Computed values

| crystal | method | remark | minimum energy thermochemically required for the reaction at 0 K [eV] |
|---|---|---|---|
| the gas-phase dissociative electron attachment e⁻ + Si(OH)(OtBu)3 → Si(OtBu)3⁻ + OH | ωB97M-V//ωB97X-D3(BJ) | not checked against measurements | 4.57 |
| Br⁻ formation from gaseous SeO2Br2 by electron-induced ion-pair dissociation, leaving a rearranged SeO2Br⁺ fragment | PBE0-D3(BJ)//ωB97X-D3(BJ) | not checked against measurements | 7.45 |
| the gas-phase dissociative ionization e⁻ + NHCl → NH⁺ + Cl + 2 e⁻ | ωB97M-V//ωB97X-D3(BJ) | not checked against measurements; a ground state's spin is unsure | 16.13 |
| gas-phase dissociative electron attachment e⁻ + Se(NH2)(OiPr) → Se(OiPr) + NH2⁻ | CCSD(T)//ωB97X-D3(BJ) | not checked against measurements | 1.84 |
| electron-induced fragmentation of gas-phase AlS into S⁺, a neutral aluminum atom and 2 outgoing electrons | r²SCAN-D4//ωB97X-D3(BJ) | not checked against measurements | 14.77 |
| gas-phase dissociative ionization e⁻ + Hf(OMe)4(PH3) → Hf(OMe)4⁺ + PH3 + 2 e⁻ | ωB97M-V//ωB97X-D3(BJ) | not checked against measurements | 9.21 |
| dissociative ionization of gaseous ZrF4(OH2) to ZrF4⁺ + H2O + 2e⁻ by electron impact | PBE0-D3(BJ)//ωB97X-D3(BJ) | not checked against measurements | 14.29 |
| the gas-phase dissociative electron attachment e⁻ + LaMeCl2 → LaCl2⁻ + CH3 | PBE0-D3(BJ)//ωB97X-D3(BJ) | not checked against measurements | 1.58 |
| Cl atom elimination from AlCl(AsH3) upon gas-phase electron capture to leave the Al(AsH3)⁻ anion | ωB97M-V//ωB97X-D3(BJ) | not checked against measurements | 4.83 |
| the gas-phase dissociative ionization e⁻ + Ti(OMe)4 → Ti(OMe)3 + OCH3⁺ (rearranged) + 2 e⁻ | r²SCAN-D4//ωB97X-D3(BJ) | not checked against measurements | 11.49 |
| gas-phase dissociative ionization e⁻ + Hf(NMe2)3(OEt) → Hf(NMe2)3⁺ + OEt + 2 e⁻ | PBE0-D3(BJ)//ωB97X-D3(BJ) | not checked against measurements; a structure keeps a stray imaginary mode | 10.28 |
| the gas-phase dissociative ionization e⁻ + SbF5 → SbF4⁺ + F + 2 e⁻ | B2GP-PLYP-D3(BJ)//ωB97X-D3(BJ) | not checked against measurements | 14.07 |
| gas-phase dissociative ionization e⁻ + GeH3(iPr) → GeH2(iPr)⁺ + H + 2 e⁻ | r²SCAN-D4//ωB97X-D3(BJ) | not checked against measurements | 10.60 |
| reaction PH2(CF3)(g) + e⁻ → PH2(g) + CF3⁺(g) + 2e⁻ | PBE0-D3(BJ)//ωB97X-D3(BJ) | not checked against measurements | 12.01 |
| gas-phase dissociative electron attachment e⁻ + RuMe3 → RuMe2 + CH3⁻ | r²SCAN-D4//ωB97X-D3(BJ) | not checked against measurements | 2.56 |
| polar dissociation of an isolated Fe(CO)4 molecule to Fe(CO)3⁻ and CO⁺ by electron impact | ωB97M-V//ωB97X-D3(BJ) | not checked against measurements; a ground state's spin is unsure | 14.13 |
| F atom elimination from MoF6 upon gas-phase electron capture to leave the MoF5⁻ anion | CCSD(T)//ωB97X-D3(BJ) | not checked against measurements; a large triples correction | 0.34 |
| electron-impact ion-pair formation of W⁺ and Cl⁻ from gas-phase WCl | r²SCAN-D4//ωB97X-D3(BJ) | not checked against measurements; includes a large, rough spin-orbit shift | 8.59 |
| gas-phase reaction e + Si(CF3)Cl3 → Si(CF3)Cl2 + Cl⁺ + 2e | ωB97M-V//ωB97X-D3(BJ) | not checked against measurements | 17.79 |
| polar dissociation of an isolated Co(CO)2(NO)(NH3) molecule to Co(CO)2(NO)⁻ and NH3⁺ by electron impact | B2GP-PLYP-D3(BJ)//ωB97X-D3(BJ) | not checked against measurements | 9.42 |
| gas-phase dissociative ionization e⁻ + SiHMe3 → SiMe3⁺ + H + 2 e⁻ | r²SCAN-D4//ωB97X-D3(BJ) | not checked against measurements | 10.10 |
| gas-phase dissociative electron attachment e⁻ + GeMeBr → GeMe + Br⁻ | ωB97M-V//ωB97X-D3(BJ) | not checked against measurements | 0.27 |
| F atom elimination from HfF3(NH2) upon gas-phase electron capture to leave the HfF2(NH2)⁻ anion | CCSD(T)//ωB97X-D3(BJ) | not checked against measurements | 6.00 |
| reaction InCl3(AsH3)(g) + e⁻ → InCl3⁻(g) + AsH3(g) | CCSD(T)//ωB97X-D3(BJ) | not checked against measurements | -1.84 |